r2SCAN predicts that the (20-1) surface of ZnNbO3F (space group C2/m) (ending in F over Zn and 2 O) has an outward displacement of the outermost F atoms relative to the slab centre of 0.00 angstrom.
r2SCAN predicts that the (100) surface plane of FeB-type CuY (space group No. 62) (top layer Y, then Cu) has an outward displacement of the outermost Y atoms relative to the slab centre of -0.19 angstrom.
r²SCAN+rVV10 gives the (001) surface plane of SnHgAg₂Te₂Se₂ (space group No. 5) (top layer a half layer of Hg, then Te) an outward displacement of the outermost Hg atoms relative to the slab centre of -1.34 angstrom.
r²SCAN+rVV10 gives the (102̄) surface plane of SnPO₃F (tin(II) monofluorophosphate) (space group No. 14) (top layer F (out of OF), then O (out of OF) and O) an outward displacement of the outermost F atoms relative to the slab centre of 0.02 angstrom.
r2SCAN predicts that the (100) surface plane of Mg₂GeS₄ (space group No. 62) (top layer Mg, then 2 S) has an outward displacement of the outermost Mg atoms relative to the slab centre of -1.44 angstrom.
r2SCAN gives the (103) surface plane of Pd₂Ni (space group No. 139) (top layer Pd2Ni, then Pd2Ni) an outward displacement of the outermost Pd atoms relative to the slab centre of 0.00 angstrom and an outward displacement of the outermost Ni atoms relative to the slab centre of -0.04 angstrom.
r2SCAN predicts that the (010) surface plane of Au₂MgF₈ (space group No. 14) (top layer F, then AuF₂ (out of AuF₃), F (out of AuF₃) and Mg) has an outward displacement of the outermost F atoms relative to the slab centre of -0.16 angstrom.
r²SCAN+rVV10 gives the (111) surface plane of CsCl-type thorium monotelluride (top layer a half layer of Th, then Te) an outward displacement of the outermost Th atoms relative to the slab centre of -0.33 angstrom.
r²SCAN+rVV10 predicts that the (001) surface of BaCuS3 (space group P21) (ending in S over S and Ba) has an outward displacement of the outermost S atoms relative to the slab centre of 0.01 angstrom.
r2SCAN predicts that the (101) surface plane of Al₅Mn₃ (space group No. 139) (top layer a half layer of Al, then Al and Mn) has an outward displacement of the outermost Al atoms relative to the slab centre of -0.08 angstrom.
r2SCAN gives the (112̄0) surface plane of ordered ZnSe₀.₂₅S₀.₇₅ (space group No. 160) (top layer Zn₄SeS₃, then Zn₄SeS₃) an outward displacement of the outermost Se atoms relative to the slab centre of 0.37 angstrom and an outward displacement of the outermost S atoms relative to the slab centre of 0.05 angstrom.
r2SCAN predicts that the (0001) surface plane of Al₂Ti₆N (space group No. 164) (top layer Ti₃Al, then N) has an outward displacement of the outermost Al atoms relative to the slab centre of 0.09 angstrom and an outward displacement of the outermost Ti atoms relative to the slab centre of -0.04 angstrom.
r2SCAN predicts that the (101̄) surface plane of NbTi₂C₂ (space group No. 15) (top layer NbTi2C2, then NbTi2C2) has an outward displacement of the outermost C atoms relative to the slab centre of 0.04 angstrom and an outward displacement of the outermost Nb atoms relative to the slab centre of -0.07 angstrom.
r2SCAN predicts that the (100) surface plane of AlNa₃S₃ (space group No. 14) (top layer S, then Na) has an outward displacement of the outermost S atoms relative to the slab centre of -0.04 angstrom.
r2SCAN predicts that the (101̄1) surface plane of kagome Sn₂Fe₃ (top layer Sn, then Fe) has an outward displacement of the outermost Sn atoms relative to the slab centre of 0.25 angstrom.
r2SCAN predicts that the (010) surface of Sc3AlO (space group Cmcm) (ending in half a plane of O over Sc) has an outward displacement of the outermost O atoms relative to the slab centre of -0.28 angstrom.
r2SCAN predicts that the (111) surface of Co2TaAl (space group Fm-3m) (ending in half a plane of Al over Co) has an outward displacement of the outermost Al atoms relative to the slab centre of -0.15 angstrom.
r2SCAN gives the (010) surface of RuSbAs (space group Pmn21) (ending in Sb over Ru) an outward displacement of the outermost Sb atoms relative to the slab centre of 0.09 angstrom.
r2SCAN predicts that the (101) surface of Al2O3 (space group Pbcn) (ending in O over Al) has an outward displacement of the outermost O atoms relative to the slab centre of -0.37 angstrom.
r2SCAN predicts that the (010) surface of Sr2Sb2O2S3 (space group C2/m) (ending in Sr2Sb2O2S3 over Sr2Sb2O2S3) has an outward displacement of the outermost Sr atoms relative to the slab centre of -0.01 angstrom, an outward displacement of the outermost Sb atoms relative to the slab centre of -0.05 angstrom and an outward displacement of the outermost O atoms relative to the slab centre of 0.09 angstrom.
r2SCAN predicts that the (101̄1) surface plane of CdBa₂B₆O₁₂ (space group No. 148) (top layer O, then O) has an outward displacement of the outermost O atoms relative to the slab centre of -1.03 angstrom.
r²SCAN+rVV10 gives the (001) surface plane of In₂AgAsTe₂ (space group No. 119) (top layer a half layer of Ag, then Te) an outward displacement of the outermost Ag atoms relative to the slab centre of -1.44 angstrom.
r2SCAN predicts that the (112) surface plane of Rh₃RuLa₂P₄ (space group No. 115) (top layer Rh, then P) has an outward displacement of the outermost Rh atoms relative to the slab centre of -0.17 angstrom.
r2SCAN predicts that the (100) surface plane of Ti₂Zr₂N₃ (space group No. 12) (top layer a half layer of N, then Zr) has an outward displacement of the outermost N atoms relative to the slab centre of -0.22 angstrom.